First-principles data

Calculations on the reaction Ru(tmm)(CO)3 → C7H5O3Ru* + H* (by C-H scission, and then H2O leaves to the gas; Ru(tmm)(CO)3 = tricarbonyl(trimethylenemethane)ruthenium) at a full inhibitor layer of aniline (bound by aniline + OH* → C6H6N* + H2O; 3.6 per nm²), less one molecule per cell, on (0001) surface of wurtzite CoO bearing 5.7 bridging OH groups per square nanometre, representing cobalt native oxide (1.40 nm² surface unit cell) with r2SCAN+rVV10 (remark: an unconfirmed saddle) yield a Bader partial charge on the reacting Co atom in the transition-state structure of 1.21 e, a Bader partial charge on the reacting O atom in the transition-state structure of -1.24 e, a Bader partial charge on the reacting C atom in the transition-state structure of -0.52 e and a Bader partial charge on the reacting H atom in the transition-state structure of 0.53 e.